Ga2Al4N5As in Cm, O substituting for N (site 2 of 5), 1 in 10; r2SCAN; substitutional energy -2.4 eV
monoclinic GeHfBr₆ in C2/m; rev-vdW-DF2; V/N 31 Å^3/atom